{"compound": "PuTlK2F6", "space_group": "P2_1/c", "method": "r2SCAN+U", "nearest neighbours (Pu–F) [Å]": 2.27, "nearest neighbours (K–F) [Å]": 2.62, "nearest neighbours (Tl–F) [Å]": 2.66}
{"compound": "(NO2)PF6", "space_group": "Cmmm", "method": "r2SCAN+rVV10", "nearest neighbours (N–O) [Å]": 1.11, "nearest neighbours (P–F) [Å]": 1.61}
{"compound": "Pt6Sr2Ge3", "space_group": "P-62m", "method": "r2SCAN", "nearest neighbours (Pt–Ge) [Å]": 2.47, "nearest neighbours (Sr–Pt) [Å]": 3.10}
{"compound": "Pt12Cr3V", "space_group": "P4/mmm", "method": "r2SCAN", "nearest neighbours (Pt–Pt) [Å]": 2.73, "nearest neighbours (V–Pt) [Å]": 2.73, "nearest neighbours (Cr–Pt) [Å]": 2.74}
{"compound": "Ca3Pd4Al4", "space_group": "Immm", "method": "r2SCAN", "nearest neighbours (Pd–Al) [Å]": 2.60, "nearest neighbours (Ca–Pd) [Å]": 3.02}
{"compound": "Pt3Ru", "space_group": "P4/mmm", "method": "r2SCAN", "nearest neighbours (Ru–Pt) [Å]": 2.69, "nearest neighbours (Pt–Pt) [Å]": 2.75}
{"compound": "Pt3Rh12Co", "space_group": "P4/mmm", "method": "r2SCAN", "nearest neighbours (Co–Rh) [Å]": 2.64, "nearest neighbours (Rh–Rh) [Å]": 2.64, "nearest neighbours (Rh–Pt) [Å]": 2.70}
{"compound": "GaTi3C", "space_group": "P4/mbm", "method": "r2SCAN", "nearest neighbours (Ti–C) [Å]": 2.08, "nearest neighbours (Ti–Ga) [Å]": 2.76}